DFT results

r2SCAN+rVV10 with independent particles and HSE06's gap, at 589 nm run on MgZnTe2 (P-4m2) finished: optical birefringence at λ = 589 nm (provided ħω is below the direct bandgap) = 0.015, refractive index at 589 nm (for photon energies below the direct gap) = 2.69
r2SCAN with independent particles and HSE06's gap, at 589 nm run on ScO2 (C2/m) finished: optical birefringence at λ = 589 nm (provided ħω is below the direct bandgap) = 0.183, refractive index at 589 nm (for photon energies below the direct gap) = 2.05
r2SCAN with independent particles and HSE06's gap, at 589 nm run on triclinic zinc molybdate finished: optical birefringence at λ = 589 nm (provided ħω is below the direct bandgap) = 0.021, refractive index at 589 nm (for photon energies below the direct gap) = 1.98
r2SCAN+rVV10 with independent particles and HSE06's gap, at 589 nm run on BeAl2SiN4 (I-42m, No. 121) finished: optical birefringence at λ = 589 nm (provided ħω is below the direct bandgap) = 0.003, refractive index at 589 nm (for photon energies below the direct gap) = 2.05